Computed values

Formula; Case; Functional; Remark; Result
Sb_Ge or Sb_Si at the Si₀.₇₅Ge₀.₂₅/Si(001) interface; 1.69×10¹⁴/cm²; HSE; the alloy is an ordered stand-in; "ΔE vs. main interface site (Si site, Si interior) 0.03 eV; energy at the substitutional site in the second Si atomic layer relative to the main interface site 0.01 eV; relative energy (Ge site in the 2nd atomic layer of Si₀.₇₅Ge₀.₂₅ vs. main interface site) 0.00 eV; ΔE (substituting for Ge in bulk Si₀.₇₅Ge₀.₂₅, relative to the main interface site) -0.01 eV"
interstitial H at the TiSi(010)/Si(110) interface; 1.59×10¹⁴/cm²; r²SCAN; "the contact is strongly strained; an idealized interface; this method failed its lab check"; "ΔE (interstitial in Si bulk minus main interface site) 1.77 eV; energy of an interstitial at the interface relative to the main interface site 0.00 eV; relative energy of an interstitial in the bulk of TiSi (main interface site as zero) 0.42 eV"
Sb occupying the Si site at the SiO₂/Si(001) boundary, abrupt model; 1.69×10¹⁴/cm²; r²SCAN; "a nearly equal site gives another shift; energies inside the oxide are probably several eV too high; an idealized interface; this method failed its lab check"; "ΔE vs. main interface site (Si site, Si interior) -0.13 eV; E(Si site, 6th atomic layer of Si) − E(main interface site) -0.08 eV; energy for Si-site substitution in the third atomic layer of Si with respect to the main interfacial site 0.00 eV; energy at the substitutional site in the second Si atomic layer relative to the main interface site 0.09 eV; relative energy E_rel on a lattice site in the 1st atomic plane of Si (main interface site taken as zero) 2.25 eV; ΔE (substituting for Si in bulk SiO₂, relative to the main interface site) 4.99 eV"
Na as an interstitial at the interface of Si0.5Ge0.5 on Si(111); 1.95×10¹⁴ per cm²; r²SCAN; the alloy is an ordered stand-in; "ΔE (interstitial in Si bulk minus main interface site) 0.24 eV; energy of an interstitial at the interface relative to the main interface site 0.00 eV; relative energy of an interstitial in the bulk of Si₀.₅Ge₀.₅ (main interface site as zero) 0.02 eV"
P substituting for Si at the IrSi(001)/Si(111) interface; 1.3×10¹⁴/cm²; HSE; "the contact is strongly strained; an idealized interface; the same calculation in r2SCAN failed its lab check"; "ΔE vs. main interface site (Si site, Si interior) 0.86 eV; energy for Si-site substitution in the third atomic layer of Si with respect to the main interfacial site 0.39 eV; relative energy E_rel on a lattice site in the 1st atomic plane of Si (main interface site taken as zero) 0.00 eV; ΔE (substituting for Si in bulk IrSi, relative to the main interface site) 0.65 eV"
Al substituting for Si at the Er₃Si₅(112̄1)/Si(001) interface; 1.69×10¹⁴/cm²; HSE; "another sort of site lies lower; an idealized interface; the same calculation in r2SCAN failed its lab check"; "ΔE vs. main interface site (Si site, Si interior) 1.33 eV; energy for Si-site substitution in the third atomic layer of Si with respect to the main interfacial site 0.93 eV; E_rel (replacing Si, Er₃Si₅ atomic layer 3, ref. main interface site) 0.00 eV; energy of an interstitial at the interface relative to the main interface site -0.20 eV; ΔE (substituting for Si in bulk Er₃Si₅, relative to the main interface site) -0.04 eV"
Tl in place of Ge or Si at the interface of Ge on Si(001); 1.69×10¹⁴ per cm²; r²SCAN; -; "ΔE vs. main interface site (Si site, Si interior) 0.45 eV; E(Si site, 6th atomic layer of Si) − E(main interface site) 0.44 eV; energy for Si-site substitution in the third atomic layer of Si with respect to the main interfacial site 0.36 eV; energy at the substitutional site in the second Si atomic layer relative to the main interface site 0.35 eV; relative energy E_rel on a lattice site in the 1st atomic plane of Si (main interface site taken as zero) 0.21 eV; relative energy E_rel on a lattice site in the 1st atomic plane of Ge (main interface site taken as zero) 0.18 eV"
Sn substituting for Si at the Sc₃Si₅(112̄0)/Si(001) interface; 1.12×10¹⁴/cm²; r²SCAN; "an idealized interface; this method failed its lab check"; "ΔE vs. main interface site (Si site, Si interior) 0.65 eV; energy at the substitutional site in the seventh Si atomic layer relative to the main interface site 0.58 eV; energy for Si-site substitution in the third atomic layer of Si with respect to the main interfacial site 0.52 eV; relative energy E_rel on a lattice site in the 1st atomic plane of Si (main interface site taken as zero) 0.00 eV; relative energy when substituting for Si in the first Sc₃Si₅ atomic layer (main interface site = 0) 0.25 eV; ΔE (substituting for Si in bulk Sc₃Si₅, relative to the main interface site) 0.45 eV"
Pt substituting for Ti at the TiC(111)/4H-SiC(0001) interface; 3.05×10¹⁴/cm²; HSE; "a lone dopant may differ; an idealized interface; the same calculation in r2SCAN failed its lab check on Si and Ge"; "relative energy when substituting for Ti in the first TiC atomic layer (main interface site = 0) 0.00 eV; ΔE (substituting for Ti in bulk TiC, relative to the main interface site) 2.08 eV"
Pt substituting for Au at the Au(001)/InP(001) interface; 1.43×10¹⁴/cm²; HSE; "an idealized interface; the same calculation in r2SCAN failed its lab check on Si and Ge"; "relative energy E_rel on a lattice site in the 1st atomic plane of Au (main interface site taken as zero) 0.00 eV; ΔE vs. main interface site (Au site, Au interior) 0.31 eV"
B substituting for Si at the Ag(111)/Si(111) interface; 1.95×10¹⁴/cm²; r²SCAN; "a nearly equal site gives another shift; an idealized interface; this method failed its lab check"; "ΔE vs. main interface site (Si site, Si interior) 0.25 eV; E(Si site, 6th atomic layer of Si) − E(main interface site) 0.16 eV; energy for Si-site substitution in the third atomic layer of Si with respect to the main interfacial site 0.04 eV; energy at the substitutional site in the second Si atomic layer relative to the main interface site 0.00 eV; relative energy E_rel on a lattice site in the 1st atomic plane of Si (main interface site taken as zero) 0.17 eV; ΔE (interstitial in Ag bulk minus main interface site) 1.57 eV"
Ga-for-Ge/Si substitution at the NiSi₀.₅Ge₀.₅(101̄)/Si₀.₅Ge₀.₅(111) heterointerface; 1.88×10¹⁴/cm²; r²SCAN; "an idealized interface; this method failed its lab check"; "ΔE (substituting for Ge in bulk Si₀.₅Ge₀.₅, relative to the main interface site) 0.97 eV; ΔE (substituting for Si in bulk Si₀.₅Ge₀.₅, relative to the main interface site) 0.91 eV; substitutional impurity energy on the silicon site in the sixth atomic plane of Si₀.₅Ge₀.₅, referenced to the principal interface site 0.89 eV; E_rel (replacing Si, Si₀.₅Ge₀.₅ atomic layer 3, ref. main interface site) 0.77 eV; relative energy when substituting for Si in the first Si₀.₅Ge₀.₅ atomic layer (main interface site = 0) 0.54 eV; relative energy when substituting for Si in the first NiSi₀.₅Ge₀.₅ atomic layer (main interface site = 0) 0.00 eV"
C in place of Si at the interface of NiSi2(111) on Si(111), type A; 1.95×10¹⁴ per cm²; HSE; "another sort of site lies lower; a lone dopant may differ; an idealized interface; the same calculation in r2SCAN failed its lab check"; "ΔE vs. main interface site (Si site, Si interior) 0.11 eV; energy for Si-site substitution in the third atomic layer of Si with respect to the main interfacial site 0.11 eV; energy at the substitutional site in the second Si atomic layer relative to the main interface site 0.00 eV; relative energy E_rel on a lattice site in the 1st atomic plane of Si (main interface site taken as zero) 0.07 eV; ΔE (substituting for Si in bulk NiSi₂, relative to the main interface site) 2.28 eV"
NiSi₂(001)/Si(001) interface with Sn substituted for Si; 1.69×10¹⁴/cm²; HSE; "an idealized interface; the same calculation in r2SCAN failed its lab check"; "ΔE vs. main interface site (Si site, Si interior) 0.03 eV; energy for Si-site substitution in the third atomic layer of Si with respect to the main interfacial site 0.00 eV; ΔE (substituting for Si in bulk NiSi₂, relative to the main interface site) 0.72 eV"
CoSi₂(110)/Si(110) interface with B substituted for Si; 1.59×10¹⁴/cm²; r²SCAN; "another sort of site lies lower; the contact is strongly strained; an idealized interface; this method failed its lab check"; ΔE (substituting for Co in bulk CoSi₂, relative to the main interface site) 0.08 eV
Zn in place of Ge or Si at the interface of Ge on Si0.25Ge0.75(001); 1.59×10¹⁴ per cm²; r²SCAN; the alloy is an ordered stand-in; "relative energy E_rel on a lattice site in the 1st atomic plane of Ge (main interface site taken as zero) 0.02 eV; energy at the substitutional site in the second Ge atomic layer relative to the main interface site 0.00 eV; ΔE vs. main interface site (Ge site, Ge interior) -0.04 eV"
Pb_Ge or Pb_Si at the Si₀.₇₅Ge₀.₂₅/Si(110) interface; 1.19×10¹⁴/cm²; r²SCAN; the alloy is an ordered stand-in; "ΔE (substituting for Ge in bulk Si₀.₇₅Ge₀.₂₅, relative to the main interface site) 0.06 eV; ΔE (substituting for Si in bulk Si₀.₇₅Ge₀.₂₅, relative to the main interface site) 0.03 eV"
W substituting for Ti at the C54-TiSi₂(010)/Si(001) interface; 1.35×10¹⁴/cm²; r²SCAN; "the contact is strongly strained; an idealized interface; this method failed its lab check"; "ΔE (interstitial in Si bulk minus main interface site) 3.99 eV; energy change on moving the impurity from the main interface site to a substitutional Ti site in the second atomic plane of C54-TiSi₂ 0.00 eV; relative energy of the substitutional impurity on the Ti site in the third atomic layer of C54-TiSi₂, referenced to the main interface site 0.45 eV; energy relative to the main interface site (in place of Ti, in the fourth atomic layer of C54-TiSi2) 0.27 eV; ΔE(X_Ti, bulk C54-TiSi₂), referenced to the main interface site -0.09 eV"
Cd substituting for Ga or In at the In₀.₂₅Ga₀.₇₅N/GaN(0001) interface; 2.85×10¹⁴/cm²; r²SCAN; a nearly equal site gives another shift; ΔE (substituting for In in bulk In₀.₂₅Ga₀.₇₅N, relative to the main interface site) -0.06 eV
indium substituted for germanium or silicon at the interface of Ge grown on Si(110); 1.59×10¹⁴/cm²; HSE; -; "ΔE vs. main interface site (Si site, Si interior) 0.44 eV; relative energy E_rel on a lattice site in the 1st atomic plane of Ge (main interface site taken as zero) 0.08 eV; energy at the substitutional site in the second Ge atomic layer relative to the main interface site 0.00 eV; ΔE vs. main interface site (Ge site, Ge interior) -0.04 eV"
F as an interstitial at the interface of SiO2 on Si(001), abrupt model; 1.69×10¹⁴ per cm²; HSE; "another sort of site lies lower; energies inside the insulator are largely the cost of charging the slab; an idealized interface; this method failed its lab check"; "ΔE (interstitial in Si bulk minus main interface site) 1.34 eV; ΔE_site (O-substitutional, at interface, main interface site = 0) -0.36 eV; energy of an interstitial at the interface relative to the main interface site 0.00 eV"
Al-for-Ge/Si substitution at the NiSi₀.₅Ge₀.₅(010)/Si₀.₅Ge₀.₅(001) heterointerface; 1.62×10¹⁴/cm²; r²SCAN; "an idealized interface; this method failed its lab check"; "relative energy (Si site in the 2nd atomic layer of NiSi₀.₅Ge₀.₅ vs. main interface site) 0.36 eV; E_rel (replacing Ge, NiSi₀.₅Ge₀.₅ atomic layer 3, ref. main interface site) 0.00 eV; E_rel (replacing Si, NiSi₀.₅Ge₀.₅ atomic layer 3, ref. main interface site) 0.27 eV; ΔE (substituting for Ge in bulk NiSi₀.₅Ge₀.₅, relative to the main interface site) 0.01 eV"
N_Ge or N_Si at the Si₀.₇₅Ge₀.₂₅/Si(001) interface; 1.69×10¹⁴/cm²; r²SCAN; "another sort of site lies lower; the alloy is an ordered stand-in; a nearly equal site gives another shift"; "ΔE vs. main interface site (Si site, Si interior) 0.13 eV; ΔE (interstitial in Si bulk minus main interface site) -0.09 eV; E(Si site, 6th atomic layer of Si) − E(main interface site) 0.17 eV; energy for Si-site substitution in the third atomic layer of Si with respect to the main interfacial site 0.13 eV; energy at the substitutional site in the second Si atomic layer relative to the main interface site 0.06 eV; relative energy E_rel on a lattice site in the 1st atomic plane of Si (main interface site taken as zero) 0.09 eV"
NiSi₂(110)/Si(110) interface with Al substituted for Si; 1.59×10¹⁴/cm²; r²SCAN; "an idealized interface; this method failed its lab check"; ΔE (substituting for Si in bulk NiSi₂, relative to the main interface site) -0.05 eV